First-principles data

1. α-Ga2O3 (R-3c) with a 6.25% W fraction on the Ga sublattice (2.6×10²¹ cm⁻³), periodic array of neutral dopants, at the undoped r2SCAN lattice, no spin-orbit coupling: r²SCAN (remark: not checked against measurements; one dopant per cell can't show mixed charge states) number of free carriers per dopant atom in the host bands 0.00
2. tin-doped diamond (Fd-3m, 0.781% of C sites substituted, 1.4×10²¹ cm⁻³), periodic array of neutral dopants, at the undoped r2SCAN lattice, no spin-orbit coupling: TASK on r2SCAN geometries (remark: not checked against measurements) number of free carriers per dopant atom in the host bands 0.00
3. Ge-doped 2H-MoSe2 (P63/mmc) with 2.08% of Se sites substituted (6.7×10²⁰ cm⁻³), bulk layered crystal, periodic array of neutral dopants, at the undoped r2SCAN+rVV10 lattice, no spin-orbit coupling: LAK on r2SCAN+rVV10 geometries (remark: not checked against measurements; one dopant per cell can't show mixed charge states) number of free carriers per dopant atom in the host bands 0.00
4. β-Ga2O3:Mn (C2/m) with [Mn] = 1.6×10²¹ cm⁻³ (4.17% of the Ga sites), periodic array of neutral dopants, site beside 6 O, at the undoped r2SCAN lattice, site symmetry m, no spin-orbit coupling: LAK on r2SCAN geometries (remark: not checked against measurements; another form is close in energy, and other methods may prefer it; one dopant per cell can't show mixed charge states) number of free carriers per dopant atom in the host bands 0.00
5. 2H-MoTe2 (P63/mmc) with O on 6.25% of the Te sites (1.6×10²¹ cm⁻³), bulk layered crystal, periodic array of neutral dopants, at the undoped r2SCAN+rVV10 lattice, no spin-orbit coupling: TASK on r2SCAN+rVV10 geometries (remark: not checked against measurements) number of free carriers per dopant atom in the host bands 0.00
6. rutile GeO2 (P42/mnm) with Mo on 4.17% of the Ge sites (1.5×10²¹ cm⁻³), periodic array of neutral dopants, at the undoped r2SCAN lattice, no spin-orbit coupling: TASK on r2SCAN geometries (remark: not checked against measurements; one dopant per cell can't show mixed charge states) number of free carriers per dopant atom in the host bands 0.00
7. Lu-substituted R3m InGaZnO4 (Ga-site fraction 6.25%, dopant density 7.7×10²⁰ cm⁻³), crystal with Ga and Zn in separate layers, periodic array of neutral dopants, at the undoped r2SCAN lattice, no spin-orbit coupling: LAK on r2SCAN geometries (remark: not checked against measurements) number of free carriers per dopant atom in the host bands 0.00
8. Ge_Sn-doped Zn2SnO4 (P4122) at 25% site fraction, 3.1×10²¹ Ge/cm³, periodic array of neutral dopants, at the undoped r2SCAN lattice, no spin-orbit coupling: r²SCAN (remark: not checked against measurements) number of free carriers per dopant atom in the host bands 0.00
9. InP (F-43m) with Al on 3.12% of the In sites (6.1×10²⁰ cm⁻³), periodic array of neutral dopants, at the undoped r2SCAN+rVV10 lattice, no spin-orbit coupling: TASK on r2SCAN geometries (remark: not checked against measurements) number of free carriers per dopant atom in the host bands 0.00
10. P-4m2 GaAlAs2 with 6.8×10²⁰ C atoms/cm³ occupying 6.25% of the Ga positions, ordered alloy, periodic array of neutral dopants, at the undoped r2SCAN lattice, no spin-orbit coupling: LAK on r2SCAN geometries (remark: not checked against measurements; one dopant per cell can't show mixed charge states) number of free carriers per dopant atom in the host bands 0.00
11. GaN (P63mc) with Sb on 1.39% of the N sites (6.1×10²⁰ cm⁻³), periodic array of neutral dopants, at the undoped r2SCAN lattice, no spin-orbit coupling: TASK on r2SCAN geometries (remark: not checked against measurements) number of free carriers per dopant atom in the host bands 0.00
12. Y-substituted GaN (P63mc, Ga-site dopant fraction 1.39%, dopant density 6.1×10²⁰ cm⁻³), periodic array of neutral dopants, at the undoped r2SCAN lattice, no spin-orbit coupling: TASK on r2SCAN geometries (remark: not checked against measurements) number of free carriers per dopant atom in the host bands 0.00
13. P-4m2 Si3Ge with 3.8×10²⁰ Pb atoms/cm³ occupying 3.12% of the Ge positions, ordered alloy, periodic array of neutral dopants, at the undoped r2SCAN lattice, no spin-orbit coupling: r²SCAN (remark: not checked against measurements) number of free carriers per dopant atom in the host bands 0.00
14. P63mc 4H-SiC with 1.56% substitution of C by Tl (7.6×10²⁰ cm⁻³), periodic array of neutral dopants, site beside 4 Si (hexagonal), at the undoped r2SCAN lattice, site symmetry 3m, no spin-orbit coupling: LAK on r2SCAN geometries (remark: not checked against measurements; another form is close in energy, and other methods may prefer it; one dopant per cell can't show mixed charge states) number of free carriers per dopant atom in the host bands 0.00
15. Re-doped 2H-MoTe2 (P63/mmc) with 3.12% of Mo sites substituted (4.1×10²⁰ cm⁻³), bulk layered crystal, periodic array of neutral dopants, at the undoped r2SCAN+rVV10 lattice, site symmetry mm2, no spin-orbit coupling: r2SCAN on r2SCAN+rVV10 geometries (remark: not checked against measurements; another form is close in energy, and other methods may prefer it; one dopant per cell can't show mixed charge states) number of free carriers per dopant atom in the host bands 0.00
16. bulk InP (F-43m) in which 1.56% of the indium sites are occupied by gallium (impurity density 3.1×10²⁰ cm⁻³), periodic array of neutral dopants, at the undoped r2SCAN+rVV10 lattice, no spin-orbit coupling: TASK on r2SCAN geometries (remark: not checked against measurements) number of free carriers per dopant atom in the host bands 0.00